First-principles data

Task: estimate the M06-SX result for Al₄In₂Ag₃Li₃Se₁₂ (I4̄) (remark: doubtful: it includes the strain energy of another functional's geometry).
Answer: energy relative to the composition-weighted average of Ag₃InAl₂Se₆ and Li₃InAl₂Se₆ in their I4̄ forms -3.783 meV/atom